Computed values

PET-OMat-S (machine-learned potential) predicts that monoclinic LaS₂Sc₅Se₃Si (space group Cm, monoclinic) has a VRH shear modulus G of 41.82 GPa, a VRH Young's modulus of 106.4 GPa, an isotropic Poisson ratio (VRH) of 0.272, a longitudinal wave velocity of the polycrystalline aggregate of 5.426 km/s, an aggregate shear-wave velocity VS of 3.036 km/s and an elastic-constant Debye temperature TD of 363.9 K.
MACE-MPA-0 (machine-learned potential) predicts that tetragonal RuTi₃Zn₂ (space group P4/mmm, tetragonal) has a VRH shear modulus G of 63.93 GPa, a VRH Young's modulus of 165.5 GPa, an elastic stiffness coefficient c11 of 200.8 GPa, an elastic stiffness coefficient c12 of 118.2 GPa, an elastic stiffness coefficient c13 of 100.9 GPa and an elastic stiffness coefficient c33 of 174.4 GPa.
r2SCAN meta-GGA gives cubic CoMnPtSn (space group F4̄3m, cubic) (remark: doubtful: the cell is unstable against strain in DFT) a VRH shear modulus G of 59.54 GPa, a VRH Young's modulus of 159.3 GPa, an elastic stiffness coefficient c11 of 205.1 GPa, an elastic stiffness coefficient c12 of 142.5 GPa, an elastic stiffness coefficient c44 of 91.39 GPa and an isotropic Poisson ratio (VRH) of 0.338.
MACE-MPA-0+D3(BJ) (machine-learned potential) gives rhombohedral CsO₃RbSn₂ (space group R3̄m, rhombohedral) a VRH shear modulus G of 15.86 GPa, a VRH Young's modulus of 37.81 GPa, an elastic stiffness coefficient c11 of 67.59 GPa, an elastic stiffness coefficient c12 of 18.94 GPa, an elastic stiffness coefficient c13 of 1.63 GPa and an elastic stiffness coefficient c33 of 28.08 GPa.
MACE-MPA-0 (machine-learned potential) gives perovskite magnesium metagermanate a VRH shear modulus G of 112.3 GPa, a VRH Young's modulus of 281.1 GPa, an isotropic Poisson ratio (VRH) of 0.252, a longitudinal wave velocity of the polycrystalline aggregate of 8.185 km/s, an aggregate shear-wave velocity VS of 4.713 km/s and an elastic-constant Debye temperature TD of 735.1 K. As measured, MgGeO3 (ilmenite structure, R-3) has a longitudinal speed of sound of 7.97 km/s (polycrystal) and a transverse speed of sound of 4.21 km/s (polycrystal).
rigid-ion Morse (force field) gives K2NiF4-type dicalcium silicate a VRH shear modulus G of 78.78 GPa, a VRH Young's modulus of 205.6 GPa, an elastic stiffness coefficient c11 of 239.4 GPa, an elastic stiffness coefficient c12 of 134.8 GPa, an elastic stiffness coefficient c13 of 143.8 GPa and an elastic stiffness coefficient c33 of 260.8 GPa. Experimentally, Ca2SiO4 (phase not stated) has a Young's modulus of 140 GPa.
r2SCAN meta-GGA gives Ag2AlGaO4 (space group R-3m) a VRH shear modulus G of 55.14 GPa, a VRH Young's modulus of 149.0 GPa, an elastic stiffness coefficient c11 of 285.1 GPa, an elastic stiffness coefficient c12 of 93.53 GPa and an elastic stiffness coefficient c13 of 74.82 GPa.
EAM (force field) predicts that tetragonal PtTa₄Ti₅ (space group P4/mmm, tetragonal) has a VRH shear modulus G of 48.26 GPa, a VRH Young's modulus of 131.2 GPa, an elastic stiffness coefficient c11 of 182.2 GPa, an elastic stiffness coefficient c12 of 142.3 GPa, an elastic stiffness coefficient c13 of 142.6 GPa and an elastic stiffness coefficient c33 of 183.4 GPa.
DFT (PBEsol) gives TlYbBr3 (space group Pm-3m) (remark: 4f levels left out) a VRH shear modulus G of 11.79 GPa, a VRH Young's modulus of 30.89 GPa, an elastic stiffness coefficient c11 of 64.70 GPa, an elastic stiffness coefficient c12 of 8.26 GPa and an elastic stiffness coefficient c44 of 5.97 GPa.
MEAM (force field) predicts that rock-salt NbC (space group Fm-3m) has a VRH shear modulus G of 166.3 GPa, a VRH Young's modulus of 429.3 GPa, an elastic stiffness coefficient c11 of 552.5 GPa, an elastic stiffness coefficient c12 of 235.7 GPa, an elastic stiffness coefficient c44 of 171.8 GPa and an isotropic Poisson ratio (VRH) of 0.290. In the lab, NbC (Fm-3m) shows a shear modulus of 200 GPa (cubic, 293 K), a Young's modulus of 580 GPa, a C11 of 620 GPa (rock salt, single crystal), a C12 of 200 GPa (rock salt, single crystal), a C44 of 150 GPa (rock salt, single crystal) and a Poisson's ratio of 0.21 (fcc).
MACE-MPA-0 (machine-learned potential) predicts that Li3ClI2 (space group Imm2) has a VRH shear modulus G of 7.38 GPa, a VRH Young's modulus of 19.56 GPa, an isotropic Poisson ratio (VRH) of 0.326, a longitudinal wave velocity of the polycrystalline aggregate of 3.109 km/s, an aggregate shear-wave velocity VS of 1.579 km/s and an elastic-constant Debye temperature TD of 171.5 K.
PET-OMAD-S (machine-learned potential) predicts that triclinic HgS₆Zn₅ (space group P1, triclinic) has a VRH shear modulus G of 32.96 GPa, a VRH Young's modulus of 86.76 GPa, an isotropic Poisson ratio (VRH) of 0.316, a longitudinal wave velocity of the polycrystalline aggregate of 4.721 km/s, an aggregate shear-wave velocity VS of 2.449 km/s and an elastic-constant Debye temperature TD of 310.7 K.